Calculated properties

| Formula | Space group | System | Method | Result |
|---|---|---|---|---|
| In3P2As | Imm2 | - | PET-OMat-S (machine-learned potential) | ΔEf -0.23 eV atom⁻¹ |
| TaNbCN | R3m | neutral N vacancy, 28-atom cell, from the pure elements | DFT-PBEsol | energy of formation 1.56 eV |